Simulation summary

amorphous Si3N4 with surface densities of 4.3 NH2 and 4.3 NH per nm², H2O adsorbed on a full inhibitor layer of pivalic acid (bound by tBuCOOH + NH2* → C5H9O2* + NH3; 3.4 per nm²), 1.16 nm² cell; transition-state theory on optB88-vdW//r2SCAN+rVV10 (remark: r2SCAN+rVV10 missed its lab check on layers' densities and losses; one patch of a glass that a learned potential made; the slab has a lower form); log10(k_des/s⁻¹) for molecular desorption at 150 °C: 12.6
amorphous Al2O3 with 7.2 OH/nm², dicarbonyl(methylcyclopentadienyl)(nitrosyl)molybdenum adsorbed on a full inhibitor layer of (dimethylamino)trimethylsilane (bound by SiMe3(NMe2) + H* → SiC3H9* + C2H7N; 2.7 per nm²), less one molecule per cell,, 1.11 nm² cell; transition-state theory on rev-vdW-DF2//r2SCAN+rVV10 (remark: not checked against measurements; one patch of a glass that a learned potential made; the slab has a lower form; with estimated vibrations); log10(k_des/s⁻¹) for molecular desorption at 150 °C: 12.2
bare Ru(0001) surface, H2O adsorbed on a full inhibitor layer of trimethoxy(propyl)silane (bound by Si(nPr)(OMe)3 → SiC6H15O3* + ½ H2; 1.9 per nm²), 1.57 nm² cell; transition-state theory on r2SCAN+rVV10 (remark: this method missed its lab check on layers' densities and losses); log10(k_des/s⁻¹) for molecular desorption at 150 °C: 12.6
amorphous SiO2 with 4.1 OH/nm², (cyclopentadienyl)tris(dimethylamido)hafnium adsorbed on a full inhibitor layer of trimethoxy(propyl)silane (bound by Si(nPr)(OMe)3 + H* → SiC5H13O2* + CH4O; 2.8 per nm²), 1.45 nm² cell; transition-state theory on HSE06-D3(BJ)//r2SCAN+rVV10 (remark: not checked against measurements; one patch of a glass that a learned potential made; the slab has a lower form; with estimated vibrations); log10(k_des/s⁻¹) for molecular desorption at 150 °C: 11.9
bare W(110), Mo(CO)6 adsorbed on a full inhibitor layer of butylamine (bound by BuNH2 → C4H10N* + ½ H2; 6.1 per nm²), 1.48 nm² cell; transition-state theory on optB88-vdW//r2SCAN+rVV10 (remark: not checked against measurements; with estimated vibrations); log10(k_des/s⁻¹) for molecular desorption at 150 °C: 12.4
bare Cu(111) surface, tetrakis(dimethylamido)hafnium adsorbed on a full inhibitor layer of butylamine (bound by BuNH2 → C4H10N* + ½ H2; 6.1 per nm²), less one molecule per cell,, 1.48 nm² cell; transition-state theory on r2SCAN+rVV10 (remark: not checked against measurements; with estimated vibrations); log10(k_des/s⁻¹) for molecular desorption at 150 °C: 12.8
Cu2O(100) with a bridging OH density of 5.6 nm⁻², as a model of the native oxide on Cu, H2 adsorbed on a full inhibitor layer of 3-hexyne (bound by hexyne + H* → C6H11*; 2.8 per nm²), 1.43 nm² cell; transition-state theory on HSE06-D3(BJ)//r2SCAN+rVV10 (remark: r2SCAN+rVV10 missed its lab check on layers' densities and losses); log10(k_des/s⁻¹) for molecular desorption at 450 °C: 13.1
2×1-reconstructed Si(100) with both atoms of each dimer terminated by one H apiece, H2 adsorbed, 1.18 nm² cell; transition-state theory on rev-vdW-DF2//r2SCAN+rVV10 (remark: not checked against measurements); log10(k_des/s⁻¹) for molecular desorption at 150 °C: 12.8; log10(k_des/s⁻¹) for molecular desorption at 250 °C: 12.8; log10(k_des/s⁻¹) for molecular desorption at 350 °C: 12.7; log10(k_des/s⁻¹) for molecular desorption at 450 °C: 12.6
pristine TiN(100), (1-ethyl-1,4-cyclohexadiene)(ethylbenzene)ruthenium adsorbed on a full inhibitor layer of acetic acid (bound by AcOH → C2H3O2* + ½ H2; 5.6 per nm²), 1.78 nm² cell; transition-state theory on optB88-vdW//r2SCAN+rVV10 (remark: not checked against measurements; its electronic state is in doubt; with estimated vibrations); log10(k_des/s⁻¹) for molecular desorption at 150 °C: 11.5; log10(k_des/s⁻¹) for molecular desorption at 250 °C: 12.9
amorphous HfO2 with 6.7 OH/nm², tetrakis(ethylmethylamido)hafnium adsorbed on a full inhibitor layer of butylphosphonic acid (bound by BuPO3H2 + OH* → PC4H10O3* + H2O; 3.3 per nm²), 1.19 nm² cell; transition-state theory on optB88-vdW//r2SCAN+rVV10 (remark: not checked against measurements; one patch of a glass that a learned potential made; with estimated vibrations); log10(k_des/s⁻¹) for molecular desorption at 150 °C: 8.6; log10(k_des/s⁻¹) for molecular desorption at 250 °C: 10.9; log10(k_des/s⁻¹) for molecular desorption at 350 °C: 12.4
bare Mo(110) surface, (diisopropylamino)silane adsorbed on a full inhibitor layer of (dimethylamino)trimethylsilane (bound by SiMe3(NMe2) → SiC5H14N* + ½ H2; 2.0 per nm²), 1.54 nm² cell; transition-state theory on optB88-vdW//r2SCAN+rVV10 (remark: not checked against measurements; its electronic state is in doubt; with estimated vibrations); log10(k_des/s⁻¹) for molecular desorption at 150 °C: 12.3